When an unsupported (001) nanosheet comprising 6 cationic layers of m-Hf0.5Zr0.5O2 (P21/c) (Hf and Zr in alternate planes, with 2 × (O added as a peroxide) on each face per 27 Å² cell) is calculated with one-shot HSE06 on r2SCAN+rVV10 orbitals and geometries (remark: this method missed its lab check; the k-mesh can miss a band edge), the ionisation energy (from the bulk band edge, face with the higher vacuum level) is 9.58 eV and the ionisation energy (from the bulk band edge, face with the lower vacuum level) is 9.54 eV. When an unsupported (-101) nanosheet comprising 8 cationic layers of m-HfO2 (P21/c) (at +3% biaxial strain, bare) is calculated with one-shot HSE06 on r2SCAN+rVV10 orbitals and geometries (remark: not checked against measurements; the k-mesh can miss a band edge), the ionisation energy (mean of both faces) is 7.31 eV, the electron affinity (mean of both faces) is 1.47 eV and the calculated band gap (counting any surface states) is 5.8 eV. We ran r2SCAN+rVV10 on a free-standing (010) film of 10 cation layers cut from θ (C2/m) Al2O3 (indexed on a 11.8 × 2.9 × 5.6 Å cell, bare) (remark: the same calculation in HSE06 missed its lab check; the k-mesh can miss a band edge) and found that its ionisation energy (from the bulk band edge, mean of both faces) is 7.55 eV. We ran one-shot HSE06 on r2SCAN+rVV10 orbitals and geometries on a free-standing (001) slab of polar orthorhombic (Pca21) HfO2 with 6 cation layers (polar axis c, 1×2 cell, with 2 × (OH⁻ added on the positive face and H⁺ added on the negative face), doped with 2 Lu for Hf and 1 O vacancy per 52 Å² cell, dopants in the outermost cation layer at the polarization's positive face) (remark: not checked against measurements; includes a lasting rearrangement of the host; sensitive to the arrangement of H; the k-mesh can miss a band edge; 4f levels left out) and found that its ionisation energy (polarization's positive face) is 7.38 eV, its ionisation energy (polarization's negative face) is 6.40 eV, its electron affinity (polarization's positive face) is 2.31 eV, its electron affinity (polarization's negative face) is 1.33 eV and its calculated band gap (counting any surface states) is 5.1 eV.